[HSEsol] LaRh6Ge3As (space group P-6m2), Al substituting for Ge, 1 in 9: density of states within about 0.4 eV of the Fermi energy = 0.256 states/eV per atom
[hybrid DFT (HSE06)] BaAu3In3 (space group Pmmn): density of states within about 0.4 eV of the Fermi energy = 0.338 states/eV per atom